Computed values

Task: estimate the r2SCAN meta-GGA result for Ti2GeO6 (Ibam) (remark: has imaginary modes).
Answer: phonon ω_min (imaginary modes negative) -45 cm^-1, phonon cut-off frequency ν_max 1034 cm^-1 and highest zone-center longitudinal optical phonon frequency 1033 cm^-1

Task: estimate the r²SCAN+rVV10 result for orthorhombic InMnScSe₃ (No. 63) (remark: has imaginary modes).
Answer: phonon ω_min (imaginary modes negative) -23 cm^-1, phonon cut-off frequency ν_max 290 cm^-1 and highest zone-center longitudinal optical phonon frequency 288 cm^-1

Task: estimate the r²SCAN+rVV10 result for Ag2GeTeS2 (Imm2) (remark: has imaginary modes).
Answer: phonon ω_min (imaginary modes negative) -8 cm^-1, phonon cut-off frequency ν_max 419 cm^-1 and highest zone-center longitudinal optical phonon frequency 419 cm^-1

Q: What does r2SCAN meta-GGA give for monoclinic Ba₂F₈Sc (No. 12) (remark: has imaginary modes)?
A: The phonon ω_min (imaginary modes negative) is -110 cm^-1.

Task: estimate the r2SCAN meta-GGA result for monoclinic KS₈Sc₅ (No. 12) (remark: has imaginary modes).
Answer: phonon ω_min (imaginary modes negative) -46 cm^-1, phonon cut-off frequency ν_max 408 cm^-1 and highest zone-center longitudinal optical phonon frequency 408 cm^-1

Task: estimate the r2SCAN meta-GGA result for cubic Ag₂F₇Mg₂ (No. 227) (remark: has imaginary modes).
Answer: phonon ω_min (imaginary modes negative) -41 cm^-1

Task: estimate the r²SCAN+U result for thortveitite-type manganese pyrovanadate (remark: has imaginary modes).
Answer: phonon ω_min (imaginary modes negative) -36 cm^-1, phonon cut-off frequency ν_max 968 cm^-1 and highest zone-center longitudinal optical phonon frequency 968 cm^-1

Task: estimate the r2SCAN meta-GGA result for trigonal CaO₈Ru₂Sr (No. 164) (remark: has imaginary modes).
Answer: phonon ω_min (imaginary modes negative) -79 cm^-1 and phonon cut-off frequency ν_max 889 cm^-1

Task: estimate the r2SCAN meta-GGA result for Gd2MoO6 (I-42m) (remark: has imaginary modes).
Answer: phonon ω_min (imaginary modes negative) -85 cm^-1, phonon cut-off frequency ν_max 979 cm^-1 and highest zone-center longitudinal optical phonon frequency 974 cm^-1

Q: What does r2SCAN meta-GGA give for monoclinic BiF₅Mg (No. 15) (remark: has imaginary modes)?
A: The phonon ω_min (imaginary modes negative) is -14 cm^-1, the phonon cut-off frequency ν_max is 619 cm^-1 and the highest zone-center longitudinal optical phonon frequency is 616 cm^-1.

Q: What does r²SCAN+rVV10 give for orthorhombic InS₅Sr₂Te (No. 36) (remark: has imaginary modes)?
A: The phonon ω_min (imaginary modes negative) is -102 cm^-1 and the phonon cut-off frequency ν_max is 347 cm^-1.

Task: estimate the r2SCAN meta-GGA result for pyrochlore bismuth stannate (No. 227) (remark: has imaginary modes).
Answer: phonon ω_min (imaginary modes negative) -77 cm^-1 and phonon cut-off frequency ν_max 731 cm^-1